Relaxed structures from a DFT study of these cases:
- tricarbonyl(trimethylenemethane)ruthenium adsorbed on a full inhibitor layer of octylphosphonic acid (bound by OctPO3H2 + OH* → PC8H18O3* + H2O; 4.1 per nm²) on amorphous SiO2 with 4.1 OH per nm²
- the reaction [C8H18O3P]* + Ru(tmm)(CO)3 → [C8H18O3P]Ru(tmm)(CO)2* + CO (Ru(tmm)(CO)3 = tricarbonyl(trimethylenemethane)ruthenium) at a full inhibitor layer of octylphosphonic acid (bound by OctPO3H2 + OH* → PC8H18O3* + H2O; 4.1 per nm²) on amorphous SiO2 with 4.1 OH per nm²
- the reaction Ru(tmm)(CO)3 → Ru(tmm)(CO)2* + CO (Ru(tmm)(CO)3 = tricarbonyl(trimethylenemethane)ruthenium) at a full inhibitor layer of octylphosphonic acid (bound by OctPO3H2 + OH* → PC8H18O3* + H2O; 4.1 per nm²) on amorphous SiO2 with 4.1 OH per nm²
- tricarbonyl(trimethylenemethane)ruthenium adsorbed on a full inhibitor layer of octylphosphonic acid (bound by OctPO3H2 + OH* → PC8H18O3* + H2O; 4.1 per nm²), less one molecule per cell, on amorphous SiO2 with 4.1 OH per nm²
- the reaction O-H* + Ru(tmm)(CO)3 → O-Ru(CO)3(tmm·H)* (Ru(tmm)(CO)3 = tricarbonyl(trimethylenemethane)ruthenium) at a full inhibitor layer of octylphosphonic acid (bound by OctPO3H2 + OH* → PC8H18O3* + H2O; 4.1 per nm²), less one molecule per cell, on amorphous SiO2 with 4.1 OH per nm²
- the reaction [C8H18O3P]* + Ru(tmm)(CO)3 → [C8H18O3P]Ru(tmm)(CO)2* + CO (Ru(tmm)(CO)3 = tricarbonyl(trimethylenemethane)ruthenium) at a full inhibitor layer of octylphosphonic acid (bound by OctPO3H2 + OH* → PC8H18O3* + H2O; 4.1 per nm²), less one molecule per cell, on amorphous SiO2 with 4.1 OH per nm²
- the reaction Ru(tmm)(CO)3 → Ru(tmm)(CO)2* + CO (Ru(tmm)(CO)3 = tricarbonyl(trimethylenemethane)ruthenium) at a full inhibitor layer of octylphosphonic acid (bound by OctPO3H2 + OH* → PC8H18O3* + H2O; 4.1 per nm²), less one molecule per cell, on amorphous SiO2 with 4.1 OH per nm²

They can include metastable forms and reference structures, such as a clean host or a free molecule. Learned potentials proposed many of the starting structures, and made any amorphous part.

A slab (C55H120O75P6RuSi29), relaxed in r2SCAN+rVV10 with the first 34 atoms held:
286
Lattice="12.0481 0 0 -0.1842 12.0409 0 0 0 37.5" pbc="T T F"
H 6.495 8.504 6
H 1.397 2.37 6.221
H 5.891 4.253 6.189
H 11.44 11.547 6.236
O 0.269 11.591 6.618
O 0.771 2.226 6.933
O 8.161 3.645 7.092
H 10.633 4.226 7.212
Si 6.606 3.958 7.436
Si 6.571 8.685 7.449
Si 0.771 0.764 7.654
O 7.192 10.182 7.744
H 2.94 4.14 7.884
Si 9.444 3.98 8.027
O 5.941 2.668 8.148
O 7.549 7.546 8.092
O 5.076 8.57 8.086
O 2.237 0.405 8.21
O 6.488 5.182 8.481
O 9.145 0.083 8.704
O 11.695 0.874 8.784
O 9.067 5.368 8.81
O 3.884 10.753 8.875
O 9.703 2.679 8.951
Si 7.654 6.183 8.968
Si 7.948 10.878 9.001
Si 3.326 0.06 9.347
Si 10.2 1.178 9.301
Si 4.285 9.267 9.312
O 8.806 9.659 9.647
O 2.968 8.441 9.835
O 6.863 11.426 10.101
O 5.329 9.28 10.562
O 2.308 11.819 10.685
Si 2.987 4.293 9.33
O 2.927 5.884 9.491
O 4.47 1.172 9.666
Si 5.358 2.531 9.685
O 4.37 3.764 9.976
O 1.784 3.552 10.129
O 7.351 6.426 10.549
Si 2.824 7.031 10.593
O 10.283 1.072 10.906
O 6.468 2.653 10.902
Si 9.221 9.473 11.202
O 1.389 6.864 11.332
O 10.725 9.982 11.419
O 11.701 3.236 11.526
Si 1.27 3.313 11.65
O 4.138 7.013 11.56
O 8.998 3.171 11.743
O 9.001 7.98 11.741
Si 7.114 11.46 11.691
Si 10.407 2.357 11.895
Si 4.951 8.391 11.902
Si 7.668 7.08 11.999
Si 1.997 0.311 12.124
Si 7.574 2.463 12.09
O 8.263 10.423 12.08
O 7.819 0.865 12.154
O 1.958 1.94 12.219
O 0.299 11.859 12.306
O 6.395 7.992 12.506
O 1.621 4.604 12.584
O 5.833 11.066 12.598
Si 11.451 10.596 12.718
Si 1.108 6.14 12.767
O 3.894 9.205 12.833
O 7.959 6.072 13.214
O 0.318 9.376 13.237
O 11.617 6.182 13.317
O 2.713 11.609 13.26
O 10.628 1.834 13.396
O 7.327 2.822 13.688
O 1.869 7.162 13.797
O 10.384 11.199 13.802
Si 3.294 10.243 13.923
Si 5.888 11.167 14.22
Si 10.353 0.644 14.433
Si 1.094 8.497 14.354
O 6.254 0.667 14.518
O 4.102 4.765 14.497
O 7.154 10.25 14.725
H 3.168 4.601 14.801
Si 11.071 6.662 14.793
O 9.537 7.044 14.811
Si 7.437 1.69 14.865
O 6.318 5.714 14.922
Si 7.947 6.367 14.853
O 2.235 9.498 14.904
O 4.535 10.633 14.877
O 8.846 0.886 14.986
O -0.062 7.919 15.331
O 1.655 4.482 15.462
H 4.4 7.682 15.476
O 7.303 7.84 15.456
O 11.466 0.838 15.605
P 4.998 5.391 15.615
H 9.816 9.474 15.659
O 11.365 5.464 15.88
P 7.488 9.289 15.906
O 8.44 5.291 16.046
H 3.114 6.688 16.12
C 4.188 6.887 16.197
O 7.028 2.156 16.388
P 0.571 4.68 16.447
C 9.107 9.662 16.464
H 9.111 10.74 16.652
H 4.665 2.915 16.841
O 5.166 4.431 16.783
P 11.8 0.181 17.016
O 4.606 1.92 16.996
H 10.936 3.385 16.969
O 11.96 3.37 16.966
O 6.471 9.528 17.034
O 11.623 10.753 17.025
H 1.584 1.769 17.116
O 9.455 3.277 17.11
O 5.916 11.923 17.15
H 2.068 0.075 17.239
H 3.674 9.246 17.211
H 6.222 10.524 17.166
P 6.021 1.354 17.339
P 8.693 4.547 17.38
H 6.465 4.405 17.508
C 1.334 0.814 17.573
H 1.485 6.535 17.648
C 4.56 7.321 17.615
H 10.224 1.595 17.655
H 5.628 7.533 17.661
H 8.987 7.919 17.748
H 10.552 8.723 17.696
C 9.477 8.897 17.744
O 10.645 0.764 17.948
C 1.145 5.531 17.916
H 3.157 4.746 17.984
O 7.317 4.389 18.085
H 10.397 6.072 18.144
C 3.755 8.549 18.051
H 4.384 6.493 18.304
H 2.727 8.23 18.268
C 2.257 4.729 18.602
C 9.581 5.518 18.609
H 0.296 5.65 18.593
H 1.958 3.678 18.674
H 5.061 10.033 18.926
H 9.493 10.691 18.9
C 6.387 1.734 19.041
H 8.517 1.996 19.003
H 8.878 6.247 19.018
C 9.128 9.666 19.018
H 8.014 0.323 19.132
C 1.323 0.896 19.105
H 8.038 9.725 19.125
H 3.255 1.823 19.307
H 6.176 2.781 19.259
H 10.803 3.878 19.302
C 4.313 9.31 19.26
H 3.281 0.078 19.4
H 0.729 1.765 19.413
H 0.806 0.021 19.519
C 7.791 1.336 19.481
H 5.641 1.13 19.572
H 11.666 8.41 19.574
C 2.712 0.963 19.714
C 10.088 4.592 19.723
H 3.504 9.904 19.701
H 5.762 7.859 19.936
C 2.568 5.248 20.003
H 2.608 6.344 19.988
H 11.594 10.11 19.95
H 9.252 3.996 20.107
H 4.723 5.184 20.076
C 9.738 9.086 20.294
C 11.265 9.125 20.303
H 3.954 3.637 20.358
C 4.942 8.458 20.352
H 11.543 5.979 20.518
H 9.39 8.058 20.457
C 3.872 4.708 20.58
H 1.738 4.985 20.669
H 4.212 7.74 20.749
C 10.741 5.327 20.888
H 1.705 8.127 20.881
C 7.96 1.392 20.993
H 10.096 1.668 20.986
H 9.41 12.037 21.046
H 6.197 10.039 21.107
C 2.676 1.031 21.235
H 9.365 9.665 21.15
H 1.698 9.836 21.248
C 9.36 0.993 21.44
H 7.732 2.405 21.353
H 11.956 3.627 21.399
H 10.012 5.986 21.368
H 4.574 0.057 21.472
H 7.223 0.731 21.467
H 4.658 1.805 21.55
C 5.482 9.301 21.498
H 2.049 0.215 21.621
H 2.185 1.962 21.551
C 1.364 8.86 21.622
C 11.888 8.841 21.664
C 4.058 0.943 21.865
C 11.309 4.352 21.913
H 4.661 9.883 21.939
H 11.545 7.866 22.034
C 3.984 4.909 22.089
H 5.691 3.62 22.202
H 7.031 7.972 22.168
H 10.488 3.765 22.343
H 6.091 5.322 22.297
H 3.716 5.944 22.339
H 11.534 9.587 22.389
H 3.234 4.276 22.583
C 5.367 4.572 22.639
H 0.883 5.586 22.602
C 6.144 8.466 22.582
H 11.661 1.286 22.947
H 5.459 7.661 22.869
H 3.111 8.558 22.884
C 9.53 0.99 22.953
C 0.052 5.012 23.033
C 2.022 8.575 22.966
H 10.986 11.647 22.971
H 8.8 0.302 23.4
C 10.933 0.594 23.389
C 4.047 0.876 23.384
H 9.286 1.983 23.355
H 1.705 7.607 23.364
H 1.196 3.251 23.509
O 8.584 6.028 23.525
H 11.471 5.742 23.557
H 7.219 10.076 23.56
H 5.801 12.019 23.553
H 6.003 1.722 23.665
H 1.756 9.337 23.705
H 3.3 12.031 23.707
H 3.503 1.742 23.784
C 6.52 9.273 23.814
C 5.448 0.832 23.98
C 0.6 4.008 24.038
C 5.42 4.452 24.162
H 5.635 9.736 24.26
H 11.552 8.211 24.415
H 11.815 3.463 24.498
H 4.666 3.722 24.48
H 6.389 4.033 24.456
C 8.965 6.435 24.527
H 4.273 6.253 24.613
H 6.993 8.654 24.579
H 9.487 9.495 24.596
H 2.29 5.174 24.665
H 6.017 6.462 24.718
C 11.124 0.554 24.9
H 1.235 0.74 24.875
C 5.202 5.761 24.911
H 0.472 11.115 24.916
C 1.453 4.641 25.129
C 0.468 0.083 25.294
H 10.933 1.548 25.319
H 10.187 11.932 25.341
C 5.45 0.734 25.498
C 11.521 8.043 25.484
H 2.586 2.864 25.638
H 0.859 5.4 25.65
C 9.486 9.311 25.664
H 4.731 11.882 25.834
H 6.466 0.685 25.898
H 4.958 1.6 25.948
H 0.36 7.603 25.922
H 5.155 5.596 25.989
C 1.978 3.625 26.133
Ru 9.591 7.134 26.191
H 8.758 9.867 26.242
C 10.703 8.895 26.287
H 0.602 0.063 26.378
H 1.154 3.111 26.634
C 10.289 5.471 26.835
H 2.596 4.097 26.9
C 7.922 7.047 27.124
O 10.712 4.478 27.216
O 6.94 7.045 27.71
C 10.589 8.511 27.659
H 11.45 8.075 28.15
H 9.895 9.046 28.295

A slab (C55H120O75P6RuSi29), relaxed in r2SCAN+rVV10 with the first 34 atoms held:
286
Lattice="12.0481 0 0 -0.1842 12.0409 0 0 0 37.5" pbc="T T F"
H 6.495 8.504 6
H 1.397 2.37 6.221
H 5.891 4.253 6.189
H 11.44 11.547 6.236
O 0.269 11.591 6.618
O 0.771 2.226 6.933
O 8.161 3.645 7.092
H 10.633 4.226 7.212
Si 6.606 3.958 7.436
Si 6.571 8.685 7.449
Si 0.771 0.764 7.654
O 7.192 10.182 7.744
H 2.94 4.14 7.884
Si 9.444 3.98 8.027
O 5.941 2.668 8.148
O 7.549 7.546 8.092
O 5.076 8.57 8.086
O 2.237 0.405 8.21
O 6.488 5.182 8.481
O 9.145 0.083 8.704
O 11.695 0.874 8.784
O 9.067 5.368 8.81
O 3.884 10.753 8.875
O 9.703 2.679 8.951
Si 7.654 6.183 8.968
Si 7.948 10.878 9.001
Si 3.326 0.06 9.347
Si 10.2 1.178 9.301
Si 4.285 9.267 9.312
O 8.806 9.659 9.647
O 2.968 8.441 9.835
O 6.863 11.426 10.101
O 5.329 9.28 10.562
O 2.308 11.819 10.685
Si 2.989 4.295 9.331
O 2.928 5.885 9.492
O 4.47 1.172 9.667
Si 5.36 2.531 9.686
O 4.373 3.765 9.976
O 1.788 3.555 10.134
O 7.345 6.427 10.546
Si 2.824 7.031 10.596
O 10.284 1.07 10.906
O 6.471 2.652 10.902
Si 9.217 9.472 11.204
O 1.392 6.86 11.34
O 10.721 9.976 11.427
O 11.703 3.235 11.524
O 4.137 7.016 11.563
O 9.005 3.169 11.743
Si 1.272 3.313 11.654
O 8.997 7.978 11.74
Si 7.112 11.462 11.69
Si 10.412 2.354 11.895
Si 4.95 8.394 11.905
Si 7.663 7.08 11.994
Si 1.992 0.31 12.122
Si 7.579 2.462 12.088
O 8.258 10.421 12.082
O 7.824 0.865 12.153
O 1.958 1.939 12.222
O 0.292 11.861 12.295
O 6.394 7.995 12.506
O 1.619 4.6 12.595
O 5.823 11.078 12.59
Si 11.455 10.594 12.72
Si 1.109 6.138 12.777
O 3.896 9.206 12.84
O 7.948 6.062 13.203
O 0.335 9.381 13.234
O 11.616 6.177 13.324
O 2.696 11.602 13.263
O 10.64 1.831 13.396
O 7.339 2.822 13.687
O 1.867 7.16 13.807
O 10.398 11.197 13.813
Si 3.286 10.242 13.928
Si 5.877 11.175 14.212
Si 10.372 0.644 14.439
Si 1.092 8.496 14.359
O 6.264 0.67 14.514
O 4.048 4.865 14.494
O 7.131 10.238 14.708
H 3.123 4.681 14.82
Si 7.935 6.36 14.838
Si 11.062 6.664 14.795
O 9.526 7.039 14.805
Si 7.452 1.687 14.861
O 6.297 5.723 14.913
O 2.239 9.49 14.917
O 4.523 10.654 14.878
O 8.861 0.884 14.987
O -0.075 7.927 15.327
O 7.298 7.831 15.443
O 1.653 4.522 15.505
O 11.488 0.846 15.611
P 4.984 5.402 15.621
H 4.444 7.726 15.669
H 9.782 9.471 15.668
O 11.351 5.479 15.897
P 7.455 9.281 15.893
O 8.424 5.261 16.006
H 3.159 6.712 16.292
C 4.241 6.879 16.332
O 7.047 2.149 16.384
P 0.555 4.703 16.477
C 9.065 9.679 16.461
H 9.066 10.761 16.62
O 5.15 4.379 16.735
H 4.684 2.881 16.844
H 2.134 0.126 17.042
P 11.842 0.166 17.006
O 4.639 1.89 17.036
H 10.928 3.397 16.986
O 11.955 3.381 16.977
O 6.412 9.494 17.003
O 11.625 10.738 16.993
O 9.461 3.292 17.125
O 5.964 11.904 17.14
H 6.184 10.492 17.157
P 6.063 1.333 17.346
H 1.576 1.786 17.27
P 8.669 4.55 17.358
H 6.438 4.37 17.467
C 1.397 0.752 17.556
H 3.83 9.151 17.613
H 10.293 1.591 17.681
H 1.495 6.533 17.705
H 10.484 8.746 17.733
C 4.695 7.179 17.762
H 5.77 7.372 17.767
H 8.898 7.982 17.801
C 9.413 8.946 17.764
O 10.729 0.77 17.975
O 7.287 4.375 18.05
C 1.096 5.548 17.964
H 3.057 4.645 18.147
H 10.331 6.119 18.133
H 4.544 6.289 18.379
C 3.953 8.371 18.372
C 9.507 5.565 18.582
H 0.222 5.715 18.599
H 2.937 8.056 18.643
C 2.126 4.698 18.719
H 1.755 3.669 18.799
H 8.213 0.399 18.88
H 9.507 10.766 18.856
C 6.488 1.683 19.039
H 8.586 2.102 18.975
H 8.781 6.294 18.951
C 9.07 9.774 18.998
C 1.493 0.547 19.077
H 7.983 9.909 19.062
H 3.337 11.88 19.12
H 6.242 2.71 19.309
H 5.48 9.605 19.255
H 0.878 11.614 19.339
C 7.933 1.33 19.38
H 3.371 1.565 19.363
H 10.76 3.995 19.38
C 2.914 0.604 19.622
H 5.801 1.023 19.579
H 0.871 1.298 19.58
C 4.646 8.982 19.595
C 9.978 4.674 19.738
H 11.431 8.23 19.707
H 11.557 9.961 19.862
H 9.149 4.036 20.066
C 2.39 5.228 20.122
H 2.677 6.284 20.069
H 5.866 7.279 20.103
H 3.946 9.659 20.099
C 11.118 9.073 20.335
C 9.598 9.207 20.313
H 4.444 4.648 20.43
H 9.132 8.237 20.534
H 10.048 0.137 20.631
H 11.292 6.141 20.622
C 5.192 7.982 20.607
H 3.281 3.37 20.733
H 1.453 5.195 20.693
C 8.176 1.179 20.875
H 10.215 1.858 20.861
C 3.459 4.444 20.871
C 10.49 5.461 20.934
H 4.377 7.375 21.021
H 1.64 9.368 21.046
C 2.964 0.39 21.133
H 9.29 9.877 21.126
C 9.65 0.982 21.205
H 1.326 7.658 21.21
H 4.769 11.605 21.182
H 7.594 0.33 21.256
H 9.689 6.1 21.324
H 6.708 9.33 21.323
H 7.8 2.065 21.407
H 2.261 11.496 21.386
H 4.887 1.291 21.469
H 2.398 1.187 21.635
H 11.777 3.891 21.647
C 4.379 0.346 21.696
C 1.157 8.626 21.694
C 5.956 8.648 21.744
C 11.706 8.903 21.73
C 10.996 4.553 22.046
H 7.319 7.021 22.056
H 11.194 8.089 22.258
H 5.275 9.276 22.334
H 11.512 9.811 22.316
H 10.182 3.895 22.377
C 3.488 4.74 22.367
H 3.618 5.817 22.53
H 11.717 12.007 22.453
C 9.91 0.764 22.688
H 11.845 1.693 22.734
C 6.645 7.644 22.659
H 4.505 2.907 22.763
H 5.56 4.306 22.784
H 2.508 4.485 22.794
H 0.354 5.928 22.915
C 11.39 0.742 23.039
H 2.889 8.436 22.999
H 9.255 11.865 23.008
C 4.569 3.948 23.094
H 5.893 6.961 23.069
C 1.816 8.638 23.066
C 4.443 0.105 23.198
C 11.544 5.323 23.237
H 6.288 11.435 23.234
H 9.417 1.558 23.264
H 8.206 8.954 23.398
H 3.799 11.177 23.433
H 6.313 1.115 23.519
H 10.782 6.032 23.581
H 1.69 9.61 23.551
H 3.835 0.858 23.716
H 1.375 7.885 23.725
C 5.861 0.143 23.752
C 7.426 8.296 23.791
H 0.597 3.649 24.007
O 8.002 3.582 24.257
H 1.451 11.838 24.339
C 11.962 4.418 24.387
H 7.91 7.553 24.431
H 6.771 8.901 24.423
C 11.649 0.518 24.522
H 1.515 1.529 24.622
C 4.465 3.977 24.616
H 11.074 3.884 24.751
H 11.034 11.596 24.823
C 1.077 0.562 24.884
H 3.459 3.652 24.911
H 4.097 6.11 24.851
H 5.152 3.23 25.027
H 5.79 5.647 25.014
H 11.106 1.284 25.089
C 4.765 5.336 25.236
H 1.517 5.6 25.196
C 5.729 11.937 25.253
C 8.017 3.51 25.4
C 0.579 5.153 25.547
H 11.59 7.069 25.48
H 5.306 10.961 25.504
H 6.754 11.964 25.629
H 5.338 0.652 25.794
H 1.241 0.4 25.952
C 11.746 6.234 26.166
H 0.862 4.425 26.315
H 4.649 5.315 26.321
H 10.762 5.833 26.423
H 9.262 0.903 26.636
H 10.808 2.826 26.731
H 0.144 6.638 27.077
Ru 8.059 3.406 27.31
C 8.771 1.288 27.521
C 6.204 3.042 27.588
C 10.276 3.172 27.608
C 7.957 5.297 27.583
O 5.11 2.795 27.816
O 7.916 6.426 27.761
H 8.049 0.631 27.99
H 10.732 3.994 28.146
C 9.459 2.247 28.328
C 8.684 2.823 29.383
H 7.961 2.204 29.898
H 9.109 3.638 29.955

A slab (C55H120O75P6RuSi29), relaxed in r2SCAN+rVV10 with the first 34 atoms held:
286
Lattice="12.0481 0 0 -0.1842 12.0409 0 0 0 37.5" pbc="T T F"
H 6.495 8.504 6
H 1.397 2.37 6.221
H 5.891 4.253 6.189
H 11.44 11.547 6.236
O 0.269 11.591 6.618
O 0.771 2.226 6.933
O 8.161 3.645 7.092
H 10.633 4.226 7.212
Si 6.606 3.958 7.436
Si 6.571 8.685 7.449
Si 0.771 0.764 7.654
O 7.192 10.182 7.744
H 2.94 4.14 7.884
Si 9.444 3.98 8.027
O 5.941 2.668 8.148
O 7.549 7.546 8.092
O 5.076 8.57 8.086
O 2.237 0.405 8.21
O 6.488 5.182 8.481
O 9.145 0.083 8.704
O 11.695 0.874 8.784
O 9.067 5.368 8.81
O 3.884 10.753 8.875
O 9.703 2.679 8.951
Si 7.654 6.183 8.968
Si 7.948 10.878 9.001
Si 3.326 0.06 9.347
Si 10.2 1.178 9.301
Si 4.285 9.267 9.312
O 8.806 9.659 9.647
O 2.968 8.441 9.835
O 6.863 11.426 10.101
O 5.329 9.28 10.562
O 2.308 11.819 10.685
Si 2.988 4.296 9.33
O 2.926 5.886 9.492
O 4.469 1.173 9.667
Si 5.359 2.531 9.686
O 4.372 3.766 9.975
O 1.787 3.554 10.133
O 7.351 6.425 10.549
Si 2.821 7.031 10.597
O 10.286 1.073 10.905
O 6.47 2.653 10.903
Si 9.217 9.473 11.203
O 1.39 6.859 11.342
O 10.721 9.979 11.422
O 11.704 3.239 11.525
O 4.136 7.015 11.562
O 9.003 3.174 11.738
Si 1.273 3.315 11.653
O 9 7.979 11.742
Si 7.114 11.466 11.689
Si 10.411 2.359 11.893
Si 4.952 8.391 11.904
Si 7.668 7.077 11.999
Si 1.994 0.311 12.122
Si 7.58 2.466 12.089
O 8.256 10.421 12.08
O 7.827 0.868 12.153
O 1.958 1.94 12.22
O 0.294 11.861 12.299
O 6.395 7.991 12.504
O 1.625 4.601 12.593
O 5.822 11.087 12.588
Si 11.452 10.596 12.717
Si 1.113 6.137 12.781
O 3.899 9.207 12.838
O 7.958 6.067 13.213
O 0.328 9.382 13.235
O 11.623 6.169 13.34
O 2.703 11.606 13.26
O 10.631 1.836 13.394
O 7.342 2.828 13.688
O 1.872 7.166 13.804
O 10.386 11.199 13.801
Si 3.292 10.245 13.925
Si 5.878 11.189 14.21
Si 10.361 0.645 14.431
Si 1.095 8.501 14.357
O 6.254 0.686 14.513
O 4.067 4.846 14.522
O 7.146 10.268 14.701
H 3.139 4.674 14.84
Si 11.069 6.666 14.807
O 9.534 7.041 14.808
Si 7.447 1.696 14.865
O 6.31 5.728 14.915
Si 7.941 6.375 14.851
O 2.24 9.496 14.911
O 4.53 10.652 14.875
O 8.855 0.889 14.988
O -0.066 7.931 15.331
O 7.297 7.857 15.42
O 1.638 4.532 15.485
O 11.484 0.836 15.597
P 4.998 5.425 15.634
H 4.459 7.743 15.59
H 9.803 9.467 15.628
O 11.349 5.492 15.924
P 7.476 9.302 15.877
O 8.412 5.328 16.079
H 3.157 6.755 16.217
C 4.238 6.924 16.281
O 7.045 2.157 16.39
C 9.097 9.669 16.432
P 0.552 4.695 16.476
H 9.114 10.747 16.615
O 5.169 4.438 16.778
H 4.706 2.936 16.886
P 11.831 0.168 16.999
H 10.92 3.398 16.976
O 11.946 3.367 16.953
O 6.45 9.528 16.998
O 11.643 10.74 16.998
H 1.589 1.776 17.146
O 4.644 1.944 17.071
O 9.453 3.313 17.129
H 6.204 10.525 17.144
O 5.916 11.921 17.131
H 2.109 0.089 17.168
P 6.057 1.349 17.357
P 8.673 4.57 17.404
H 3.818 9.262 17.404
H 6.45 4.406 17.52
C 1.367 0.794 17.557
H 10.269 1.584 17.663
C 4.638 7.291 17.712
H 8.972 7.923 17.709
H 10.528 8.748 17.692
C 9.45 8.906 17.716
H 1.453 6.514 17.754
H 5.714 7.471 17.763
O 10.688 0.75 17.945
H 3.135 4.713 17.936
C 1.127 5.493 17.976
O 7.297 4.38 18.103
H 10.367 6.089 18.197
C 3.879 8.524 18.21
H 4.439 6.441 18.366
H 2.842 8.237 18.431
H 1.967 3.609 18.618
C 2.261 4.664 18.589
C 9.533 5.549 18.645
H 0.288 5.563 18.672
H 8.214 0.366 18.85
H 9.434 10.702 18.853
H 8.604 2.062 19.014
H 8.826 6.289 19.026
H 7.97 9.746 19.047
C 9.061 9.681 18.972
C 1.39 0.796 19.093
C 6.502 1.665 19.054
H 5.407 9.719 19.147
H 3.374 0.012 19.314
H 3.306 1.755 19.277
H 6.283 2.695 19.334
C 7.941 1.279 19.385
H 10.721 3.906 19.384
C 4.487 9.203 19.438
H 0.782 1.633 19.46
H 0.721 11.928 19.472
H 5.8 1.016 19.591
H 11.562 8.365 19.621
C 2.794 0.873 19.673
C 10.009 4.637 19.785
H 4.789 5.042 19.823
H 3.796 9.984 19.776
H 11.511 10.087 19.882
C 2.646 5.103 19.998
H 2.663 6.199 20.053
H 4.062 3.493 20.168
H 9.163 4.057 20.171
H 5.533 7.533 20.34
C 9.636 9.12 20.27
C 11.161 9.132 20.296
C 4.006 4.558 20.42
H 11.415 6.091 20.534
H 9.263 8.105 20.456
H 10.068 0.072 20.565
C 4.802 8.301 20.624
H 1.878 4.775 20.708
C 8.181 1.067 20.875
H 10.207 1.775 20.906
C 10.665 5.395 20.933
H 3.897 7.764 20.935
H 1.609 8.162 21.068
H 9.266 9.731 21.103
H 7.602 0.2 21.221
C 2.804 0.898 21.197
C 9.658 0.87 21.194
H 1.559 9.905 21.196
H 4.761 0.031 21.365
H 7.8 1.929 21.439
H 11.983 3.762 21.381
H 9.92 6.019 21.442
H 4.747 1.779 21.462
H 6.251 9.626 21.517
H 2.243 0.035 21.581
H 2.264 1.786 21.554
H 6.383 5.301 21.722
C 11.752 8.94 21.683
C 1.226 8.983 21.687
C 4.207 0.881 21.784
H 6.122 3.573 21.8
C 5.329 9.102 21.806
C 11.339 4.462 21.932
C 4.315 4.738 21.901
H 4.604 9.891 22.046
H 11.417 7.984 22.104
C 5.788 4.528 22.227
H 4.013 5.742 22.221
H 11.771 12.022 22.191
H 10.584 3.842 22.434
H 11.362 9.716 22.354
H 3.708 4.037 22.488
H 0.816 5.882 22.46
C 9.942 0.557 22.657
H 11.809 1.598 22.842
H 6.427 7.592 22.882
H 9.336 11.615 22.914
C 11.437 0.572 22.957
C 0.133 5.191 22.971
C 5.586 8.275 23.059
C 1.817 8.9 23.087
H 2.903 8.99 23.075
H 1.576 3.62 23.232
C 4.259 0.801 23.303
H 9.425 1.284 23.295
H 4.719 7.634 23.254
H 6.209 1.684 23.438
H 6.036 11.979 23.415
H 7.931 3.392 23.565
H 8.178 5.139 23.62
H 11.531 5.816 23.598
H 1.57 7.947 23.563
H 3.556 11.935 23.643
H 3.705 1.645 23.734
C 6.093 4.536 23.719
H 9.893 7.332 23.703
H 1.422 9.698 23.723
C 5.69 0.803 23.829
C 0.938 4.257 23.861
C 7.57 4.321 24.018
H 8.293 8.152 24.08
H 6.694 9.816 24.111
H 5.501 3.754 24.207
H 5.758 5.483 24.158
C 11.821 0.045 24.337
H 2.508 5.642 24.346
C 5.846 9.146 24.279
H 0.259 3.577 24.386
C 9.305 7.928 24.389
H 11.417 11.014 24.384
H 0.857 0.141 24.461
H 4.977 9.775 24.489
C 1.805 4.989 24.877
H 7.759 4.258 25.091
H 11.875 7.801 25.077
H 3.217 3.38 25.201
H 6.049 8.552 25.171
C 5.78 0.789 25.347
C 9.983 8.844 25.254
H 11.26 1.832 25.444
H 10.036 0.565 25.468
C 11.112 0.75 25.488
H 1.17 5.648 25.482
H 6.818 0.785 25.687
C 11.251 8.391 25.735
H 5.293 1.669 25.777
C 2.571 4.04 25.787
H 5.104 11.948 25.765
H 8.144 9.751 25.971
O 10.532 4.451 26.06
C 10.131 5.509 26.238
C 9.16 9.485 26.231
H 1.884 3.407 26.355
H 11.487 0.404 26.453
H 3.202 4.577 26.496
Ru 9.474 7.279 26.529
H 11.77 8.985 26.478
C 7.648 6.765 26.771
O 6.55 6.462 26.886
H 9.635 10.096 26.989
C 9.941 7.373 28.382
O 10.236 7.473 29.483
